| compound | symmetry | case | functional | E_onset (α = 10 μm⁻¹) [eV] | optical reflectivity at a wavelength of 589 nm [%] | n at 589 nm | 589 nm extinction coefficient | n at 193 nm | 193 nm extinction coefficient | lab value |
|---|---|---|---|---|---|---|---|---|---|---|
| Cs5AuO2Te | P4/mmm | +0.75% uniaxial strain along [001] | r2SCAN | 2.724 | 12.78 | 2.113 | 0.022 | 1.440 | 0.933 | - |
| beta-tin monosulfide | - | +1.6% uniaxial strain parallel to [010] | LDA | 1.307 | 55.38 | 5.316 | 2.786 | 1.048 | 2.037 | unstrained SnS (orthorhombic): refractive index = 3.6 (single crystal, infrared, extrapolated to zero wavelength, excluding lattice and free-carrier parts, infrared reflection) |
| GaAl4P4As | R3m | shear strain of +2.4% between the [0001] and [11-20] directions | HSE06 | 3.885 | 24.37 | 2.950 | 0.000 | 2.367 | 3.031 | - |
| Ni2In-type calcium hydride | P63/mmc | unrelaxed symmetry: Cmcm | HSE06 | 3.610 | 13.70 | 2.176 | 0.000 | 2.406 | 1.956 | - |